First-principles data

| Formula | System | Theory | Remark | 0 K dissociation energy [eV] |
|---|---|---|---|---|
| gas-phase dissociation SiMe(OH)⁻ → SiMe⁻ + OH | - | ωB97M-V//ωB97X-D3(BJ) | not checked against measurements; more diffuse functions might bind the anion more; the ion is at best metastable | 4.52 |
| dissociation of CoI<sub>3</sub>⁻ into CoI<sub>2</sub> and I⁻ in the gas phase | - | ωB97M-V//ωB97X-D3(BJ) | not checked against measurements; unsure, as CCSD(T) disagrees | 2.25 |
| gas-phase dissociation SiMe3Cl⁺ → SiMe3 + Cl⁺ | - | ωB97M-V//ωB97X-D3(BJ) | not checked against measurements | 8.37 |
| dissociation of HfCl<sub>4</sub>(AsH<sub>3</sub>)⁻ into HfCl<sub>3</sub>(AsH<sub>3</sub>) and Cl⁻ in the gas phase | - | ωB97M-V//ωB97X-D3(BJ) | not checked against measurements | 2.62 |
| gas-phase dissociation Nb(NtBu)(OH)⁺ → Nb(OH)⁺ + NtBu | - | ωB97M-V//ωB97X-D3(BJ) | not checked against measurements | 5.42 |
| gas-phase dissociation SnMe2(NH2)⁻ → SnMe(NH2) + CH3⁻ | - | ωB97M-V//ωB97X-D3(BJ) | not checked against measurements | 2.81 |
| dissociation of gaseous HfF<sub>2</sub>(OH)⁻ into HfF<sub>2</sub>⁻ and OH | - | ωB97M-V//ωB97X-D3(BJ) | not checked against measurements | 5.58 |
| gas-phase dissociation MoH2Cl⁺ (rearranged) → MoHCl⁺ (rearranged) + H | - | ωB97M-V//ωB97X-D3(BJ) | not checked against measurements | 2.47 |
| gas-phase dissociation SnMe3(NHMe)⁻ → SnMe2(NHMe) + CH3⁻ | - | ωB97M-V//ωB97X-D3(BJ) | not checked against measurements; the ion is at best metastable | 2.22 |
| the gas-phase dissociation CaF2⁺ → CaF⁺ + F | - | ωB97M-V//ωB97X-D3(BJ) | not checked against measurements | 0.88 |
| the gas-phase dissociation ZnCl(NC4H8)⁺ → ZnCl⁺ + NC4H8 | ligand: pyrrolidino | ωB97M-V//ωB97X-D3(BJ) | not checked against measurements | 4.09 |
| gas-phase fragmentation [RuHCl3]⁺ (rearranged structure) → [RuCl3]⁺ + H | - | ωB97M-V//ωB97X-D3(BJ) | not checked against measurements; a ground state's spin is unsure | 2.72 |
| gas-phase dissociation Mo(O)MeCl⁺ → Mo(O)Me⁺ + Cl | - | ωB97M-V//ωB97X-D3(BJ) | not checked against measurements | 3.71 |
| GeF<sub>3</sub>I⁺ → F⁺ + GeF<sub>2</sub>I in the gas phase | - | ωB97M-V//ωB97X-D3(BJ) | not checked against measurements | 11.89 |
| gas-phase dissociation Cu(NMe2)⁻ → Cu⁻ + NMe2 | - | ωB97M-V//ωB97X-D3(BJ) | not checked against measurements | 1.57 |
| gas-phase dissociation CoCp(CO)(NH3)⁻ (in loosely held pieces) → CoCp(NH3)⁻ (as loosely held pieces) + CO | - | ωB97M-V//ωB97X-D3(BJ) | not checked against measurements; spin-contaminated; a structure keeps a stray imaginary mode | 2.03 |
| removal of one neutral chlorine atom from gaseous MgCl(SH)⁻ to leave Mg(SH)⁻ | - | ωB97M-V//ωB97X-D3(BJ) | not checked against measurements | 4.24 |
| the gas-phase dissociation IrH2F⁺ → IrH2 + F⁺ | - | ωB97M-V//ωB97X-D3(BJ) | not checked against measurements | 12.01 |
| dissociation of gaseous Ni(CO)<sub>2</sub>(PH<sub>3</sub>)⁻ into Ni(CO)<sub>2</sub>⁻ and PH<sub>3</sub> | - | ωB97M-V//ωB97X-D3(BJ) | not checked against measurements; the double hybrid and the other functionals disagree | 1.04 |
| gas-phase dissociation Hf(OMe)4(PH3)⁻ → Hf(OMe)4⁻ + PH3 | - | ωB97M-V//ωB97X-D3(BJ) | not checked against measurements; the ion is at best metastable | 0.33 |
| gas-phase dissociation CoCl2(NMe3)⁻ → CoCl(NMe3)⁻ + Cl | - | ωB97M-V//ωB97X-D3(BJ) | not checked against measurements | 5.52 |
| gas-phase dissociation Si(O)MeF⁻ → SiMeF + O⁻ | - | ωB97M-V//ωB97X-D3(BJ) | not checked against measurements | 5.34 |
| the gas-phase dissociation VOBr⁺ → VO⁺ + Br | - | ωB97M-V//ωB97X-D3(BJ) | not checked against measurements | 2.19 |
| the gas-phase dissociation Me-amd⁻ → CH3NC(CH3)N⁻ + CH3 | parent molecule: the neutral radical of the N,N'-dimethylacetamidinato ligand | ωB97M-V//ωB97X-D3(BJ) | not checked against measurements | 3.08 |